Simulation summary

Crystal; Space group; Case; Theory; Remark; Result
BaMgS2; -; (001) slab, ~9 Å thick, indexed on the ordered crystal's axes, outermost Ba replaced by Pb; HISS; -; computed direct band gap 2.731 eV
NaMnSi2O6; C2/c, no. 15; neutral missing manganese atom (V_Mn), 40 atoms per supercell; r2SCANh; -; "computed maximum bandgap in the neighbourhood of the Fermi energy 1.492 eV; computed energy gap between occupied and unoccupied states 1.492 eV; net spin magnetic moment per cell 9 μ_B; largest local magnetic moment (spin contribution) 2.667 μ_B"
CaFeO3; Pnma; neutral H interstitial, 40-atom cell, from the pure elements; hybrid DFT (HSE06); doubtful: it includes the strain energy of another functional's geometry; formation energy E_f -1.13 eV
ZrTi3V8; P3m1; Fe substituting for V (site 1 of 4), 1 in 24; DFT-PBEsol; -; substitutional energy -1.28 eV
Ba2AgGa4Ge3; P-4m2, no. 115; neutral missing barium atom (V_Ba), 30-atom supercell, referenced to the pure elements; DFT (LDA); doubtful: it includes the strain energy of another functional's geometry; formation energy E_f 3.47 eV
NbRh; P4/mmm, no. 123; substitutional scandium impurity at the niobium site (Sc_Nb), sublattice concentration 1/16; PET-OMat-S (machine-learned potential); -; substitutional energy -0.67 eV
Y3Cu4Ga4; Immm; -; PET-MAD-S 1.6 (machine-learned potential); -; ΔEf -0.51 eV per atom
Yb2OS2(010); P2_1/c, no. 14; d_slab = 6.7 Å; hybrid DFT (HSE06); 4f levels left out; computed direct band gap 3.377 eV